Computed values

compound & space group & system & method & result & experiment \\
\hline
CrVO3F & Amm2 & double counting: following, kelvin: 600 & PBEsol+DMFT at 600 K, paramagnetic & paramagnet's gap by DMFT 0.4 eV; paramagnet's largest lasting local moment along one axis by DMFT 2.9 μB; largest instantaneous local moment along one axis by DMFT 3.04 μB & - \\
ThCo2Ge2 & I4/mmm & double counting: fixed, kelvin: 600 & PBEsol+DMFT at 600 K with a fixed double counting, paramagnetic & paramagnet's gap by DMFT 0.0 eV; mass enhancement by DMFT 1.9; electronic heat capacity coefficient γ by DMFT, per formula unit 45.0 mJ/(mol K²); paramagnet's largest lasting local moment along one axis by DMFT 0.5 μB; largest instantaneous local moment along one axis by DMFT 1.46 μB & - \\
Pt2CoGa & I4/mmm & double counting: fixed, kelvin: 600 & PBEsol+DMFT at 600 K with a fixed double counting, paramagnetic & paramagnet's gap by DMFT 0.0 eV; paramagnet's largest lasting local moment along one axis by DMFT 1.7 μB; largest instantaneous local moment along one axis by DMFT 1.91 μB & - \\
ZrFe5 & F-43m & double counting: fixed, kelvin: 600 & PBEsol+DMFT at 600 K with a fixed double counting, paramagnetic & paramagnet's gap by DMFT 0.0 eV; paramagnet's largest lasting local moment along one axis by DMFT 2.6 μB; largest instantaneous local moment along one axis by DMFT 2.79 μB & - \\
ScZrCo2 & Fm-3m & double counting: fixed, kelvin: 600 & PBEsol+DMFT at 600 K with a fixed double counting, paramagnetic & paramagnet's gap by DMFT 0.0 eV; mass enhancement by DMFT 1.7; electronic heat capacity coefficient γ by DMFT, per formula unit 17.0 mJ/(mol K²); paramagnet's largest lasting local moment along one axis by DMFT 0.4 μB; largest instantaneous local moment along one axis by DMFT 1.47 μB & - \\
BaCo2Ge2 & I4/mmm & double counting: fixed, kelvin: 600 & PBEsol+DMFT at 600 K with a fixed double counting, paramagnetic & paramagnet's gap by DMFT 0.0 eV; mass enhancement by DMFT 1.4; electronic heat capacity coefficient γ by DMFT, per formula unit 12.7 mJ/(mol K²); paramagnet's largest lasting local moment along one axis by DMFT 0.2 μB; largest instantaneous local moment along one axis by DMFT 1.43 μB & - \\
Y2TcO4 & Cmce & double counting: following, kelvin: 1200 & PBEsol+DMFT at 1200 K, paramagnetic & paramagnet's gap by DMFT 0.0 eV; paramagnet's largest lasting local moment along one axis by DMFT 2.6 μB; largest instantaneous local moment along one axis by DMFT 2.85 μB & - \\
FeTe & I-4m2 & u: 7.0, double counting: following, kelvin: 600 & PBEsol+DMFT at 600 K with U = 7 eV, paramagnetic & paramagnet's gap by DMFT 1.6 eV; paramagnet's largest lasting local moment along one axis by DMFT 3.8 μB; largest instantaneous local moment along one axis by DMFT 3.82 μB & - \\
ThMnCoP2 & I4/mmm & double counting: fixed, kelvin: 600 & PBEsol+DMFT at 600 K with a fixed double counting, paramagnetic & paramagnet's gap by DMFT 0.0 eV; paramagnet's largest lasting local moment along one axis by DMFT 3.1 μB; largest instantaneous local moment along one axis by DMFT 3.34 μB & - \\
rutile VO2 & P4_2/mnm & u: 7.5, double counting: following, kelvin: 600 & PBEsol+DMFT at 600 K with U = 7.5 eV, paramagnetic & paramagnet's gap by DMFT 0.0 eV; mass enhancement by DMFT 2.3; electronic heat capacity coefficient γ by DMFT, per formula unit 25.1 mJ/(mol K²); paramagnet's largest lasting local moment along one axis by DMFT 0.7 μB; largest instantaneous local moment along one axis by DMFT 1.57 μB & VO2 (P21/c): band gap = 0.6 eV (298 K) \\
Co3RhN & Pm-3m & double counting: fixed, kelvin: 600 & PBEsol+DMFT at 600 K with a fixed double counting, paramagnetic & paramagnet's gap by DMFT 0.0 eV; mass enhancement by DMFT 2.1; electronic heat capacity coefficient γ by DMFT, per formula unit 60.4 mJ/(mol K²); paramagnet's largest lasting local moment along one axis by DMFT 0.8 μB; largest instantaneous local moment along one axis by DMFT 1.64 μB & - \\
Ni2CoSe2 & C2 & double counting: fixed, kelvin: 600 & PBEsol+DMFT at 600 K with a fixed double counting, paramagnetic & paramagnet's gap by DMFT 0.0 eV; mass enhancement by DMFT 2.0; electronic heat capacity coefficient γ by DMFT, per formula unit 22.9 mJ/(mol K²); paramagnet's largest lasting local moment along one axis by DMFT 0.8 μB; largest instantaneous local moment along one axis by DMFT 1.59 μB & - \\
MnRhIr & P4mm & double counting: fixed, kelvin: 600 & PBEsol+DMFT at 600 K with a fixed double counting, paramagnetic & paramagnet's gap by DMFT 0.0 eV; paramagnet's largest lasting local moment along one axis by DMFT 3.2 μB; largest instantaneous local moment along one axis by DMFT 3.48 μB & - \\
BaVO3 & P6_3/mmc & double counting: following, kelvin: 600 & PBEsol+DMFT at 600 K, paramagnetic & paramagnet's gap by DMFT 0.0 eV; mass enhancement by DMFT 1.9; electronic heat capacity coefficient γ by DMFT, per formula unit 13.3 mJ/(mol K²); paramagnet's largest lasting local moment along one axis by DMFT 0.6 μB; largest instantaneous local moment along one axis by DMFT 1.59 μB & - \\
CaNi4Sn2 & I4/mcm & - & PBEsol+DMFT at 600 K with a fixed double counting, paramagnetic & paramagnet's gap by DMFT 0.0 eV; mass enhancement by DMFT 1.3; electronic heat capacity coefficient γ by DMFT, per formula unit 10.9 mJ/(mol K²); largest instantaneous local moment along one axis by DMFT 0.95 μB; paramagnet's largest lasting local moment along one axis by DMFT 0.1 μB & - \\
MnThI6 & R3 & double counting: following, kelvin: 600 & PBEsol+DMFT at 600 K, paramagnetic & paramagnet's gap by DMFT 2.8 eV; paramagnet's largest lasting local moment along one axis by DMFT 4.8 μB; largest instantaneous local moment along one axis by DMFT 4.86 μB & - \\
Ca2MnCo3Si4 & C222 & double counting: fixed, kelvin: 600 & PBEsol+DMFT at 600 K with a fixed double counting, paramagnetic & paramagnet's gap by DMFT 0.0 eV; lasting local moment by DMFT 2.1 μB; instantaneous local moment by DMFT 2.67 μB & - \\
Pd2V3TeS6 & P-62m & - & PBEsol+DMFT at 600 K with a fixed double counting, paramagnetic & paramagnet's gap by DMFT 0.0 eV; mass enhancement by DMFT 1.3; electronic heat capacity coefficient γ by DMFT, per formula unit 19.8 mJ/(mol K²); largest instantaneous local moment along one axis by DMFT 1.81 μB; paramagnet's largest lasting local moment along one axis by DMFT 0.2 μB & - \\
MnCoPtAl & F-43m & double counting: fixed, kelvin: 1200 & PBEsol+DMFT at 1200 K with a fixed double counting, paramagnetic & paramagnet's gap by DMFT 0.0 eV; paramagnet's largest lasting local moment along one axis by DMFT 3.6 μB; largest instantaneous local moment along one axis by DMFT 3.74 μB & - \\
LiMoO3 & R3c & double counting: following, kelvin: 600 & PBEsol+DMFT at 600 K, paramagnetic & paramagnet's gap by DMFT 0.0 eV; mass enhancement by DMFT 1.2; electronic heat capacity coefficient γ by DMFT, per formula unit 5.2 mJ/(mol K²); paramagnet's largest lasting local moment along one axis by DMFT 0.2 μB; largest instantaneous local moment along one axis by DMFT 1.62 μB & - \\
ε-Mn4N & - & double counting: fixed, kelvin: 600 & PBEsol+DMFT at 600 K with a fixed double counting, paramagnetic & paramagnet's gap by DMFT 0.0 eV; paramagnet's largest lasting local moment along one axis by DMFT 3.8 μB; largest instantaneous local moment along one axis by DMFT 3.94 μB & - \\
Mg3Co5B2 & Pbam & double counting: fixed, kelvin: 600 & PBEsol+DMFT at 600 K with a fixed double counting, paramagnetic & paramagnet's gap by DMFT 0.0 eV; mass enhancement by DMFT 1.7; electronic heat capacity coefficient γ by DMFT, per formula unit 49.8 mJ/(mol K²); paramagnet's largest lasting local moment along one axis by DMFT 0.4 μB; largest instantaneous local moment along one axis by DMFT 1.42 μB & - \\
LiRuO3 & R3c & double counting: following, kelvin: 600 & PBEsol+DMFT at 600 K, paramagnetic & paramagnet's gap by DMFT 0.0 eV; mass enhancement by DMFT 2.0; electronic heat capacity coefficient γ by DMFT, per formula unit 17.3 mJ/(mol K²); paramagnet's largest lasting local moment along one axis by DMFT 0.9 μB; largest instantaneous local moment along one axis by DMFT 1.89 μB & - \\
Mo2CrB2 & P4/mbm & double counting: fixed, kelvin: 600 & PBEsol+DMFT at 600 K with a fixed double counting, paramagnetic & paramagnet's gap by DMFT 0.0 eV; mass enhancement by DMFT 1.3; electronic heat capacity coefficient γ by DMFT, per formula unit 9.7 mJ/(mol K²); paramagnet's largest lasting local moment along one axis by DMFT 0.4 μB; largest instantaneous local moment along one axis by DMFT 1.95 μB & - \\
Li5Rh3O8 & R-3m & double counting: following, kelvin: 600 & PBEsol+DMFT at 600 K, paramagnetic & paramagnet's gap by DMFT 0.0 eV; paramagnet's largest lasting local moment along one axis by DMFT 0.3 μB; largest instantaneous local moment along one axis by DMFT 1.25 μB & - \\
K2MnO4 & Pnma & j: 0.1, double counting: following, kelvin: 600 & PBEsol+DMFT at 600 K with J = 0.1 eV, paramagnetic & paramagnet's gap by DMFT 0.0 eV; paramagnet's largest lasting local moment along one axis by DMFT 0.6 μB; largest instantaneous local moment along one axis by DMFT 1.67 μB & - \\
TaVMn & Amm2 & double counting: fixed, kelvin: 600 & PBEsol+DMFT at 600 K with a fixed double counting, paramagnetic & paramagnet's gap by DMFT 0.0 eV; mass enhancement by DMFT 1.6; electronic heat capacity coefficient γ by DMFT, per formula unit 16.6 mJ/(mol K²); paramagnet's largest lasting local moment along one axis by DMFT 0.9 μB; largest instantaneous local moment along one axis by DMFT 2.22 μB & - \\
Li5Co3As4 & P-42m & double counting: fixed, kelvin: 600 & PBEsol+DMFT at 600 K with a fixed double counting, paramagnetic & paramagnet's gap by DMFT 0.0 eV; mass enhancement by DMFT 1.5; electronic heat capacity coefficient γ by DMFT, per formula unit 38.6 mJ/(mol K²); paramagnet's largest lasting local moment along one axis by DMFT 0.4 μB; largest instantaneous local moment along one axis by DMFT 1.49 μB & - \\